First-principles data

r²SCAN gives Ni_Al at a c-type screw threading dislocation in AlN (aluminum nitride) (P63mc, #186) (b = [0001], line direction [0001], lowest-energy core found, one defect every 10.0 Å along the line) a distance from Ni to its nearest atom (in the bulk, charge -1) of 2.00 Å, a Löwdin charge of Ni (in the bulk, charge -1) of 1.26 e and a Hirshfeld moment of Ni (in the bulk, charge -1) of 1.59 μB.
r²SCAN predicts that Ni on Si's site at the 90° Shockley partial in Si (Fd-3m) (Burgers vector 1/6⟨112⟩, line along ⟨110⟩, glide plane (111), core structure: glide set, with the single-period reconstruction, one defect per 15.4 Å of line) has a distance from Ni to its nearest atom (in the bulk, charge -1) of 2.25 Å, a Löwdin charge of Ni (in the bulk, charge -1) of 0.61 e and a Hirshfeld moment of Ni (in the bulk, charge -1) of 1.00 μB.